Simulation summary

* amorphous InGaZnO4 (cooled at 270 K/ps), O atom (neighbours Ga at 1.86 Å (which has 4 O), Zn at 1.95 Å (4 O), Zn at 2.06 Å (4 O), Ga at 2.20 Å (4 O); 2.41 Å from the defect) at interstitial H (charge -1; as H on metal; nearest metals Ga at 1.6 Å, Zn at 2.3 Å, Zn at 2.5 Å, In at 3.1 Å and Ga at 3.1 Å): DFT-r2SCAN (remark: not checked against measurements; a learned potential made the glass; usually not the lowest form at this charge; without the cell's charged background, about 0.2 eV higher per unit of positive charge; with the core hole its sign may differ) initial-state contribution to the O 1s binding energy shift from the average over O atoms in the defect-free film -0.09 eV, initial-state O 1s core-level binding energy shift relative to the same atom in the defect-free structure -0.92 eV